Simulation summary

crystal & symmetry & functional & bulk modulus [GPa] \\
\hline
CGe$_4$Sn & P3m1 & PBEsol & 70 \\
VW$_3$ & P4/mmm & HSE12 & 309 \\
Ag$_2$Hg$_2$P$_2$SSe$_7$ & P1 & PBEsol & 35 \\
MgHg3Te4 & P-43m & r2SCAN & 39 \\